First-principles data

## Pca2_1 Hf$_{0.5}$Zr$_{0.5}$O$_2$ (001) slab in vacuum (4 cation layers), polar axis along c, alternating Hf and Zr planes, 1 OH⁻ adsorbed on the positive surface and 1 H⁺ on the negative surface per 26 Å² cell
HSE06 on r2SCAN+rVV10 geometries results
remark: not checked against measurements
γ$_{surf}$ (mean of both faces, relative to the crystal and free H2O at 0 K): 1.19 J m⁻²
energy above the monoclinic bulk (space group P21/c), with H$_2$O referenced to the free molecule at 0 K: 558.6 meV per cation
bulk energy of the parent phase with respect to monoclinic P21/c bulk: 67.1 meV per cation

## decomposition of surface-bound cyclo[CH(SiCl$_2$)CHCHCHCH] to surface cyclopentadienyl and surface SiCl$_2$ on CoSi$_2$(111) terminated by Si
harmonic transition-state theory on r2SCAN+rVV10//rev-vdW-DF2 results
remark: the same calculation in rev-vdW-DF2 missed its lab check on barriers
log10 of the forward rate constant in s⁻¹ at 200 °C: 9.5
log10 of the forward rate constant in s⁻¹ at 300 °C: 10.3
log10 of the forward rate constant in s⁻¹ at 400 °C: 10.8
log10 of the site-normalized backward rate constant in s⁻¹ at unit coverages, 300 °C: 8.6

## O$_2$ molecule at an interstitial site in amorphous InGaZnO with an In:Ga:Zn ratio of 4:1:1, sites beside voids, averaged
DD-PBE0 results
remark: a learned potential made the glass; not checked against measurements, and a related check on crystals missed
E$_c$ − ε(0/−2): 0.79 eV
E$_c$ − ε(0/−1): 0.89 eV
E$_c$ − ε(−1/−2): 0.68 eV

## gaseous AlF, name: aluminium monofluoride
ωB97M-V//ωB97X-D3(BJ) results
energy change of the cation on relaxation from the neutral geometry: -0.06 eV

## Ru in P63/mmc, Cr on Ru's site at the I1 stacking fault on (0001)
RPBE on r2SCAN geometries results
remark: not checked against measurements; this method finds another magnetic state
E$_{seg}$ at the site nearest the fault plane, negative for binding: 0.054 eV

## adlayer of NbCp on Si-terminated NbSi2(10-12), cell cross-section 2.05 nm^2
rev-vdW-DF2 results
remark: not checked against measurements
E$_{form}$ per adsorbate (mean, 0.5 nm⁻², reference states Nb(s), CH$_4$(g), H$_2$(g)): 3.26 eV
E$_{form}$ per adsorbate (mean, 1.0 nm⁻², reference states Nb(s), CH$_4$(g), H$_2$(g)): 3.27 eV
E$_{form}$ per adsorbate (mean, 1.5 nm⁻², reference states Nb(s), CH$_4$(g), H$_2$(g)): 3.39 eV
E$_{form}$ per adsorbate (mean, 3.9 nm⁻², reference states Nb(s), CH$_4$(g), H$_2$(g)): 4.12 eV

## anatase phase of TiO$_2$, (001) film strained 50% of the way to the lattice of SrVO3, space group I41/amd, the ideal anatase cell's axes a ≤ b
PBEsol results
remark: not checked against measurements
unit cell parameter a: 3.790 angstrom
unit cell parameter b: 3.790 angstrom
lattice parameter c: 9.475 angstrom
formula unit volume V$_{fu}$: 34.03 Å³

## H-terminated AlN(000$\bar{1}$), reaction Mg(C5H5)2(g) + H* → MgC5H5* + C5H6(g) (exchange with a surface group; the molecule's C atom bonds to the surface group's H atom, and the rest of the molecule stays on the surface) at a surface N atom, H coverage of 3/4 monolayer, surface supercell of 1.00 nm²
r2SCAN+rVV10 results
remark: not checked against measurements
reactant adsorption energy (negative if bound): -0.74 eV
net reaction energy including product desorption, from separated reactants to separated products: 0.02 eV
energy of reaction from isolated reactants to adsorbed products, before any product desorbs: 0.42 eV

## Rh(Mo) Σ11 (113)/[1$\bar{1}$0] symmetric tilt grain boundary, fcc Rh host with Mo at the boundary, substitutional at a Rh site 2.3 Å from the GB plane, one solute per 0.84 nm²
r²SCAN results
remark: this method missed its lab check
E$_{seg}$ vs. substitutional solute in bulk Rh (E$_{seg}$ < 0: segregation favored): -0.01 eV

## gas-phase dissociative ionization e⁻ + GeMe3(NMe2) → GeMe3⁺ + NMe2 + 2 e⁻
PBE0-D3(BJ)//ωB97X-D3(BJ) results
remark: not checked against measurements
thermochemical threshold at 0 K: 9.34 eV

## W(110) + 3.5 F nm⁻² (terrace), etch step *WF + *F → WF2(g) (the W is an adatom, and takes F from the terrace), 1.13 nm^2 surface supercell
rev-vdW-DF2//r2SCAN+rVV10 results
remark: not checked against measurements
energy barrier: 0.62 eV
barrier for the reverse step, starting from the adsorbed products: 0.83 eV

## parallel-stacked bilayer H-MoTe$_2$ sliding from AbA BcB to AbA CaC, with -2% biaxial strain applied, stacking notation starts at the bottom, capitals mark anions
rev-vdW-DF2 results
remark: not checked against measurements; sensitive to the choice of valence shells
E$_b$: 22.86 meV/Å^2
activation energy for interlayer sliding: 20.10 meV per unit cell
area-normalized sliding barrier: 1.948 meV/Å^2
maximum interlayer shear stress: 496 MPa

## rutile TiO$_2$ with 2 Ti replaced by Al and 1 oxygen vacancy in a supercell of 8 formula units, lowest-energy configuration found, (110) film under -1% biaxial strain, space group Cm
r2SCAN+rVV10 results
remark: not checked against measurements
fraction of O character at the top of the valence band: 0.98
Ti character of the CBM: 0.89
O character of the CBM: 0.09

## the gas-phase dissociation TiCl3Br → TiCl3 + Br
B2GP-PLYP-D3(BJ)//ωB97X-D3(BJ) results
remark: not checked against measurements
bond dissociation energy at 0 K: 3.42 eV

## gas-phase EI fragmentation FeBr$_2$(CO)$_4$ + e⁻ → [FeBr(CO)$_4$]⁺ + Br + 2e⁻
PBE0-D3(BJ)//ωB97X-D3(BJ) results
remark: not checked against measurements; a ground state's spin is unsure
thermochemical threshold at 0 K: 10.19 eV

## bond scission of adsorbed SiH$_2$OCH$_3$ that gives CH$_3$O* and SiH$_2$* on the Si-terminated (10$\bar{1}$2) surface of TaSi$_2$
harmonic transition-state theory on rev-vdW-DF2 results
remark: this method missed its lab check on barriers
log10 of the site-normalized backward rate constant in s⁻¹ at unit coverages, 300 °C: 9.2

## amorphous Al2O3 with 7.2 OH per nm², Hf atom (bonded to 4 F, and to 3 O of the surface) of intact adsorbed HfF4, coverage 0.90 per nm²
r2SCAN+rVV10 results
remark: one small patch, and a learned potential made the glass; the surface is metastable, as it has a lower form; a bond of the surface opens
shortest Hf–F bond: 1.92 angstrom
maximum bond distance r$_{max}$(Hf–F): 2.20 angstrom
shortest adsorbate–surface Hf–O distance: 2.30 angstrom
largest Hf(adsorbate)–O(surface) bond distance: 2.35 angstrom
z − z(top heavy atom of the adsorbate-free surface): 0.2 angstrom

## second intermediate species formed as HF splits the silicon–oxygen bond of Si(OSiH$_3$)$_2$(OH)-OSiH$_3$ (a cluster mimicking SiO$_2$) in aqueous solution, 3 further explicit waters, etchant at 1 mol/L, associative path; at this point: adduct
B3LYP-D4/C-PCM results
Si-O bond distance (bond to the leaving group): 1.940 angstrom
Si–F distance to the incoming group: 1.687 angstrom
angle of the new bond relative to the bond to the leaving group: 176 degrees

## InGaZnO$_4$ in P2/m, zinc–magnesium defect pair (Zn$_{Ga}$–Mg$_{Zn}$), Ga and Zn ordered in rows, charge 0, spin 1/2, about C1 symmetry, nucleus: O with 1 Ga at 1.94 Å, 1 Mg at 2.04 Å and 1 Zn at 2.08 Å, with the most spin
HSE06 results
spin-up minus spin-down p occupation in the atom's PAW sphere: 0.641 electrons

## amorphous Si$_3$N$_4$ bearing 4.3 NH$_2$ groups and 4.3 NH groups per square nanometer, In atom (bonded to 3 C, and to N of the surface) of intact adsorbed InMe3, surface coverage 0.86 nm⁻²
r2SCAN on r2SCAN+rVV10 geometries results
remark: one small patch, and a learned potential made the glass; the surface is metastable, as it has a lower form; at best metastable, as a reacted form is lower
ground-state Bader charge of In: 1.27 e
Bader charge on core-ionised In, counting the hole's positive charge: 1.62 e
Bader electrons gained by the adsorbate upon core-hole creation (overestimates the charge transfer): 0.16

## an isolated pair of neutral S and Br atoms, lowest electronic state found, spin-unrestricted
scalar-relativistic r2SCAN results
number of excess majority-spin electrons at a distance of 1.1 Å: 1
number of excess majority-spin electrons at a distance of 1.2 Å: 1
number of excess majority-spin electrons at a distance of 1.3 Å: 1
number of excess majority-spin electrons at a distance of 1.4 Å: 1
number of excess majority-spin electrons at a distance of 1.5 Å: 1
number of excess majority-spin electrons at a distance of 1.6 Å: 1

## single gas-phase pair of neutral Mg and Ti atoms, lowest electronic state found, relative to the separated-atom limit
scalar-relativistic Hartree-Fock results
remark: not checked against measurements
interatomic potential at 0.45 Å: 820.5 eV
interatomic potential at 0.5 Å: 601.0 eV
interatomic potential at 0.6 Å: 348.3 eV
interatomic potential at 0.7 Å: 221.8 eV
interatomic potential at 0.8 Å: 151.7 eV
interatomic potential at 0.9 Å: 105.3 eV

## clean Ge(001)-2×1 with −1.5% in-plane biaxial strain, reaction SiHCl3(g) → SiHCl2* + Cl* (dissociative adsorption; the two halves go to the two atoms of one dimer) at whichever two nearby dimer atoms give the lowest path (bare Ge and bare Ge), periodic surface cell, 2.48 nm²
transition-state theory on rev-vdW-DF2//r2SCAN+rVV10 results
remark: r2SCAN+rVV10 missed its lab check on barriers
lg(r/s⁻¹) per free surface site, gas → TS, 1 Torr, 300 °C: -0.3
lg(r/s⁻¹) per free surface site, gas → TS, 1 Torr, 400 °C: -0.1
lg(r/s⁻¹) per free surface site, gas → TS, 1 Torr, 500 °C: 0.0
log10(k/s⁻¹) from the adsorbed state at 300 °C: 8.2
log10(k/s⁻¹) from the adsorbed state at 400 °C: 8.7
log10(k/s⁻¹) from the adsorbed state at 500 °C: 9.1

## bond cleavage in CH$_2$CCH* yielding CH$_2$CC* and H* on the Mo/N-terminated (001) facet of β-phase Mo$_2$N
optB88-vdW//rev-vdW-DF2 results
remark: not checked against measurements; the program warned about an electronic state
Δ$_r$E for separately adsorbed species: -0.10 eV